r²SCAN ΔSCF on r²SCAN+rVV10 geometries predicts that a C atom (in C10H24N3W; bonded to 3 H and C; one of 6 alike) of the adsorbed product of the step O-H* + W(NtBu)2(NMe2)2 → O-W(NtBu)2(NMe2)* + HNMe2 on surface-hydroxylated (0001) α-Al2O3 (areal density of bridging OH = 15.3 nm⁻²) (adsorption density 0.73 nm⁻²) (remark: not checked against measurements; the product may have lower forms) has a core-level C 1s binding-energy shift (relative to C bonded to 3 H and C in gaseous W(NtBu)2(NMe2)2) of -1.29 eV, an initial-state part of the C 1s shift (relative to C bonded to 3 H and C in gaseous W(NtBu)2(NMe2)2) of -0.57 eV and a final-state (screening) part of the C 1s shift (relative to C bonded to 3 H and C in gaseous W(NtBu)2(NMe2)2) of -0.72 eV.
PBEsol ΔSCF on r²SCAN+rVV10 geometries gives a C atom (bonded to 3 H and C; one of 3 alike) of intact adsorbed tBuCOOH on Ru(0001)-(2×2) with 0.25 ML of O in hcp sites (adsorption density 0.99 nm⁻²) (remark: not checked against measurements; the hole is probably overscreened in this small cell; a charge-transfer final state, so the main line may lie higher) a core-level C 1s binding-energy shift (relative to C bonded to 3 H and C in gaseous tBuCOOH, a mean over 3 such atoms, after adding the adsorbate-free surface's work function) of 0.06 eV.
PBEsol ΔSCF on r²SCAN+rVV10 geometries gives a C atom (bonded to 3 H and C; one of 2 alike) of intact adsorbed iPrOH on bare monoclinic HfO2(001) (coverage 0.95 per nm²) (remark: not checked against measurements; the surface is metastable, as it has a lower form; at best metastable, as a reacted form is lower; a bond of the surface opens) a C 1s XPS binding-energy shift relative to C bonded to 3 H and C in gaseous propan-2-ol, mean over 2 such atoms of -0.05 eV.
RPBE ΔSCF on r²SCAN+rVV10 geometries gives a C atom (bonded to 3 H and C; one of 2 alike) of intact adsorbed SiH3(NEt2) on bare Mo(110) (coverage 0.89 per nm²) (remark: not checked against measurements; at best metastable, as a reacted form is lower; the hole is probably overscreened in this small cell; a charge-transfer final state, so the main line may lie higher) a core-level C 1s binding-energy shift (relative to C bonded to 3 H and C in gaseous SiH3(NEt2), after adding the adsorbate-free surface's work function) of -0.68 eV.